First-principles data

1. InTiSe2 [R-3m]: r2SCAN meta-GGA visible light transmittance of a 10 nm film 44 %
2. LiEuBi [Pnma]: r²SCAN+U Weiss temperature θ_W -15 K
3. ZrVIr [Imma]: r2SCAN meta-GGA EFG V_zz (Ir) -10.6 ×10²¹ V/m², Ir quadrupolar asymmetry parameter η_Q 0.66, magnitude of C_Q(Ir) 209 MHz, frequency of the uppermost Ir NQR line 112 MHz
4. Ba2YF8 [C2/m]: HSE06 hybrid DFT calculated VBM–CBM gap 0.12 eV
5. EuRu2Si2 [I4/mmm]: r²SCAN+U Curie temperature (Tc) 91 K, mean-field ordering temperature 97 K, Weiss temperature θ_W 97 K, energy span of the magnon dispersion 9.7 meV; vs lab value: Curie-Weiss temperature -63 K
6. V3CrIn2C2 [P3m1]: r²SCAN+SOC anisotropy constant K 0.077 MJ/m³, magnetic anisotropy energy (MAE) 0.026 meV per magnetic atom
7. Ti3InN [Cmmm]: r2SCAN meta-GGA universal anisotropy index A^U 0.49
8. VFeAl [I4mm]: r2SCAN meta-GGA Weiss temperature θ_W -511 K
9. Sr12Pd5In [Immm]: r2SCAN meta-GGA EFG V_zz (In) -4.98 ×10²¹ V/m², In quadrupolar asymmetry parameter η_Q 0.82, magnitude of C_Q(In) 92.9 MHz, frequency of the uppermost In NQR line 14.6 MHz
10. CuZn2AlTe4 [I-42m]: GW (G₀W₀@r²SCAN) calculated VBM–CBM gap 2.48 eV
11. BiMnIn2S6 [P2_1/m], at T = 300 K: r²SCAN+rVV10 third-order anharmonic force in classically sampled thermal configurations as a percent of the harmonic force 19, percentage contribution of four-phonon processes to the scattering of heat-carrying phonons 9, percentage contribution of tunneling to thermal conductivity 16
12. Y2CoFeO6 [C2/m]: r²SCAN+U EFG V_zz (Y) -8.86 ×10²¹ V/m², Y quadrupolar asymmetry parameter η_Q 0.59, EFG V_zz (Co) 3.25 ×10²¹ V/m², Co quadrupolar asymmetry parameter η_Q 0.74, magnitude of C_Q(Co) 33.0 MHz, frequency of the uppermost Co NQR line 6.66 MHz
13. Pa2ZrSe6 [C2/m]: r²SCAN+rVV10 average partial charge on protactinium by Bader partitioning 2.10 e, average partial charge on zirconium by Bader partitioning 2.04 e, average partial charge on selenium by Bader partitioning -1.04 e
14. Hf7Pt3 [P6_3mc]: r2SCAN meta-GGA EFG V_zz (Pt) 45.0 ×10²¹ V/m², Pt quadrupolar asymmetry parameter η_Q 0.01
15. Ca6PtSb2 [P-62m]: r²SCAN+rVV10 EFG V_zz (Pt) 19.5 ×10²¹ V/m², Pt quadrupolar asymmetry parameter η_Q 0.00
16. SrLaAgTe2S [Cmcm]: HSE06+SOC undoped a-axis Seebeck coefficient at 600 K 13 μV/K, intrinsic Seebeck coefficient along the b axis at 600 K 160 μV/K, intrinsic c-axis thermopower at 600 K -430 μV/K
17. Cu3POSe3 [Cm], F incorporated on the O sublattice (FO), optimal growth conditions for forming the defect: r²SCAN with HSE06 band edges energy of defect formation with the Fermi level at the gap centre 0.38 eV
18. monoclinic Sr2ZnWO6, W on the Zn site (WZn): r²SCAN with HSE06 band edges (remark: further charges may be stable; The perfect crystal gains by a distortion that a defect or a carrier set off in another calculation, so it is probably unstable at 0 K, and these numbers are for the undistorted form) emission bandwidth at room temperature for hole capture by a center of charge +1 0.53 eV
19. MgS [R3m]: r2SCAN meta-GGA Miller's delta 0.032 pm/V
20. C22H24N2NiO8 [P-1]: r²SCAN+rVV10 shifted to the HSE06 gap ν_d 11
21. gillardite (Cu3Ni(OH)6Cl2), at T = 300 K: r²SCAN+U percentage contribution of tunneling to thermal conductivity 5
22. La5Mg2Ru3 [I213]: r2SCAN meta-GGA K/G 5.63
23. K2HfH6 [P-62m], Na incorporated on the K sublattice (NaK): r²SCAN with HSE06 band edges (+/0) CTL above the VBM 1.05 eV, (+/0) CTL below the CBM 3.83 eV
24. Er2Pt/SiGe (100): r²SCAN with HSE06 band edges (remark: this method failed its lab check; 4f levels left out) Schottky barrier height for electrons 0.23 eV